cubic Ta2MoOs (space group Fm-3m), biaxially strained by -1.5% in the (001) plane by SevenNet-l3i5 (machine-learned potential) => strain energy 3.654 meV/atom, ⟨σ_∥⟩ (tension positive) -2.341 GPa
monoclinic HfZrS4 (space group P2/m), strained +6.75% in shear between [010] and [100] by PET-MAD-S 1.6+D3(BJ) (machine-learned potential) => strain energy 2.481 meV/atom, τ_shear 0.487 GPa